Computed values

Formula & Symmetry & System & Theory & Result \\
\hline
Ba1 Pt2 Sc2 & I4/mmm & neutral antisite Sc on the Ba sublattice (Sc(Ba)), 25-atom cell & HSE06 & density of states within about 0.4 eV of the Fermi level 0.679 states/eV per atom \\
Co1 In1 Ni1 Sb1 & Pmma & neutral B interstitial (B(i)), 32-atom cell & r2SCAN & density of states within about 0.4 eV of the Fermi level 0.516 states/eV per atom; spin polarisation near the Fermi level -18.44 %; largest spin moment on one atom 1.258 μB \\